First-principles data

SrGaH$_{5}$ [Pnma, orthorhombic], for T = 300 K by r²SCAN -> median group velocity of heat-carrying phonons along the direction of lowest thermal conductivity 1.3 km/s, median lifetime of heat-carrying phonons along the direction of lowest thermal conductivity 5.4 ps
Sr$_{2}$ScO$_{4}$ [I4/mmm, tetragonal] by HSE06 -> maximum absolute site-projected moment within O spheres 0.56 Bohr magnetons
Ag$_{2}$CdF$_{6}$ [P$\bar{1}$, triclinic] by HSE06 -> calculated electronic band gap 2.86 eV
Hf$_{2}$Co$_{2}$Si [Cmmm, orthorhombic] by r2SCAN + SOC -> magnetic anisotropy constant K 0.91 MJ/m³, E$_{MAE}$ 0.22 meV per magnetic atom
GaN with an a-Ti$_{0.8}$Si$_{0.2}$O$_{1.71}$N$_{0.19}$ overlayer by r2SCAN with hybrid band edges (remark: a learned potential made the glass; this method missed its lab check) -> hole injection barrier 0.68 eV
SrYAgSeS2 [Cmcm] by r²SCAN -> polaron mass for holes 1.7 m₀
Sc$_{4}$Co$_{5}$Al [P4/mmm, tetragonal] by r2SCAN + SOC -> magnetic anisotropy constant K -0.24 MJ/m³, E$_{MAE}$ -0.043 meV per magnetic atom
TbNiNpO6 [P-31c] by r2SCAN+U (remark: 4f levels left out) -> ΔE$_{f}$ with SOC -2.808 eV atom⁻¹